* methylated a-SiO2 representing SiOCH, with surface densities of 2.8 nm⁻² for Si-CH3 and 1.4 nm⁻² for OH, Mo(CO)6 adsorbed, A = 1.45 nm² per cell: r²SCAN+rVV10 (remark: one patch of a glass that a learned potential made; the slab may have a lower form) shortest distance from the molecule's O to the surface's H 2.30 Å, net Bader charge of the adsorbed molecule -0.01 e